{"compound": "tetragonal Sc2CoAl4Ge2", "space_group": "I4/mmm", "method": "r2SCAN", "lattice parameter a [angstrom]": 4.013, "cell parameter along the c axis [angstrom]": 18.77, "density ρ [g/cm³]": 4.416, "average nearest-neighbor distance ⟨d_NN⟩ [angstrom]": 2.546, "shortest Ge nearest-neighbour distance [angstrom]": 2.751, "maximum first-shell bond length around germanium [angstrom]": 2.852}